First-principles data

Calculations on H₆NiO₃F₃ (space group No. 160) with HLE17 yield a R(589 nm) of 6.420 %, an index of refraction at 589 nm of 1.432, an extinction coefficient k at 589 nm of 0.454, an index of refraction at 193 nm of 1.111 and an extinction coefficient k at 193 nm of 0.035. With WC, we obtain for WMn2Ge (space group P4/mmm) (+2.25% biaxial strain in the (001) plane) a R(589 nm) of 57.14 %, an index of refraction at 589 nm of 3.292, an extinction coefficient k at 589 nm of 3.508, an index of refraction at 193 nm of 1.499 and an extinction coefficient k at 193 nm of 2.652. With PBEsol, we obtain for AgCu₂S₂O₁₀ (space group No. 12) (uniaxially strained by -3% along [010], zero transverse strain) a R(589 nm) of 11.90 %, an index of refraction at 589 nm of 1.033, an extinction coefficient k at 589 nm of 0.747, an index of refraction at 193 nm of 2.061 and an extinction coefficient k at 193 nm of 0.214. Calculations on Sr2GeO4 (space group I4/mmm) with HSE06+BSE yield a R(589 nm) of 11.28 % and an index of refraction at 589 nm of 2.012. With GW (G0W0@r2SCAN), we obtain for Ge₅S₂SeTe₂ (space group No. 107) a R(589 nm) of 61.71 %, an index of refraction at 589 nm of 4.218, an extinction coefficient k at 589 nm of 4.104, an index of refraction at 193 nm of 1.134 and an extinction coefficient k at 193 nm of 2.135. With PBE0, we obtain for LuScC₃N₆ (space group No. 8) a R(589 nm) of 13.39 %, an index of refraction at 589 nm of 2.154, an extinction coefficient k at 589 nm of 0.000, an index of refraction at 193 nm of 2.656 and an extinction coefficient k at 193 nm of 0.985. With HSE06+BSE, we obtain for cesium rubidium lanthanum oxide (CsRbLa₂O₄) (space group No. 187) (uniaxially strained by -2% along [11̄00]) a R(589 nm) of 11.97 % and an index of refraction at 589 nm of 2.058. Calculations on PbGe₂Si₅ (space group No. 25) with r2SCAN+rVV10 yield a R(589 nm) of 43.27 %, an extinction coefficient k at 589 nm of 0.845, an index of refraction at 193 nm of 0.875 and an extinction coefficient k at 193 nm of 2.659.